Q: What does HISS give for Al2O3/In0.5Ga0.5As(110) with Ga_As near the interface (depth 3.1 Å into In0.5Ga0.5As from interface 1 (top In0.5Ga0.5As(110)/Al2O3 interface), bonded to 2 Ga and 2 In) (remark: one site in one model; the same calculation in HSE06 missed its lab check)?
A: The +2/0 CTL relative to the In0.5Ga0.5As VBM is 0.13 eV.

Q: What does HSE06 hybrid DFT give for V_P close to the coherent In0.5Ga0.5As/InP(001) heterointerface, In0.5Ga0.5As strained to InP (8.2 Å from interface 1 on the InP side, site with 4 In neighbors) (remark: one site in one model; one charge is only metastable; this method missed its lab check)?
A: The +1/0 CTL relative to the In0.5Ga0.5As VBM is 0.68 eV, the trap level (+1/0) below EC of In0.5Ga0.5As is -0.16 eV, the +1/0 CTL relative to the InP VBM is 1.14 eV, the trap level (+1/0) below EC of InP is 0.18 eV, the +1/-1 CTL relative to the In0.5Ga0.5As VBM is 0.58 eV and the trap level (+1/-1) below EC of In0.5Ga0.5As is -0.07 eV.